{"formula": "brookite TiO2", "sg": "Pbca", "case": "+5.4% shear deformation between [001] and [100]", "xc": "PBEsol", "calculated bandgap [eV]": 2.30, "observed": "unstrained TiO2 (brookite, Pbca): band gap = 3.2 eV"}
{"formula": "Zr6GeBi2", "sg": "P-6", "xc": "HSE06", "calculated bandgap [eV]": 0.00}
{"formula": "Ni4Co4N", "sg": "I4/mmm", "xc": "HSE06", "calculated bandgap [eV]": 0.00}
{"formula": "ordered CdS0.2Se0.2Te0.6", "sg": "Cm", "case": "(001) biaxial strain, ε = +3%", "xc": "HSE06", "calculated bandgap [eV]": 1.27}